First-principles data

formula, symmetry, system, method, remark, result
electron-induced loss of a singly charged hydrogen cation from gas-phase NiHCl leaving neutral NiCl and 2 free electrons, -, -, r2SCAN-D4//ωB97X-D3(BJ), not checked against measurements, 0 K thermochemical limit for the reaction 16.31 eV
zinc blende GaN with Zn on 4.17% of the cation sites and Nb on 2.08% of the cation sites, -, "stress-free, one quasi-random Ga45Zn2NbN48 cell", HSE06 on r2SCAN+rVV10 geometries, not checked against measurements, "valence band offset relative to the wurtzite phase (anion-aligned) 0.39 eV; E_CBM − E_CBM(wurtzite), aligned at the anions -0.21 eV"
orthorhombic TiNi2Cu, Pmmn, in the setting with a < b, TASK, not checked against measurements, G/A (ballistic) across (001) 0.438 ×10¹⁵ S/m²; G/A (ballistic) across (100) 0.774 ×10¹⁵ S/m²; G/A (ballistic) across (010) 0.739 ×10¹⁵ S/m²; G/A (ballistic) across (110) 0.709 ×10¹⁵ S/m²; G/A (ballistic) across (101) 0.626 ×10¹⁵ S/m²; G/A (ballistic) across (011) 0.558 ×10¹⁵ S/m²
amorphous InZnO_x (In/Zn = 1/1), -, "H atom (neighbours In at 1.80 Å (which has 4 O), In at 1.82 Å (5 O); nearest O at 2.53 and 2.58 Å; H at 2.25 Å) at an O vacancy holding two H (charge 0; as two H on metals; the missing O was bonded to 4 In; nearest metals In at 2.1 Å, In at 2.2 Å, In at 2.2 Å, In at 2.3 Å and Zn at 3.5 Å)", DFT-r2SCAN, "such values missed their lab check, which had only other elements; a learned potential made the glass", quadrupolar coupling C_Q(²H) 0.091 MHz; quadrupole asymmetry parameter η 0.01
3R-moly disulfide, -, oxygen interstitial defect, DFT-HSE06, a further charge may be stable; a lower state may be missing; this method missed its lab check, only stable charge state 0.00 e
the reaction AlH(Me-amd)* → Al(Me-amd)* + H* on Al-terminated RuAl(100), -, "Me-amd: N,N'-dimethylacetamidinate", harmonic transition-state theory on RPBE//rev-vdW-DF2, -, "log10(kf/s⁻¹) at 200 °C 4.1; log10(kf/s⁻¹) at 300 °C 5.7; log10(kf/s⁻¹) at 400 °C 6.9; log10 of the site-normalized backward rate constant in s⁻¹ at unit coverages, 300 °C 10.5"
dissociation of adsorbed CH3N into adsorbed CH3 and N on the Si/Ti-terminated Ti5Si3(0001) surface, -, -, rev-vdW-DF2, not checked against measurements; the program warned about an electronic state, "reaction energy E_rxn, non-interacting separate adsorbates -1.34 eV"
bare Mo(110) slab, -, "MoOCl4 adsorbed on a full inhibitor layer of acetylacetone (enol) (bound by Hacac → C5H7O2* + ½ H2; 3.3 per nm²), in-plane cell area 1.54 nm²", transition-state theory on optB88-vdW//r2SCAN+rVV10, "not checked against measurements; each molecule is taken to wait as the bound ion; the adsorbed precursor is ionized, so this holds only at about one per cell; with estimated vibrations", Arrhenius E_des for intact molecular desorption at 400 °C 1.79 eV; log10(k_des/s⁻¹) for molecular desorption at 250 °C -0.7; log10(k_des/s⁻¹) for molecular desorption at 400 °C 3.2; log10(k_des/s⁻¹) for molecular desorption at 550 °C 5.6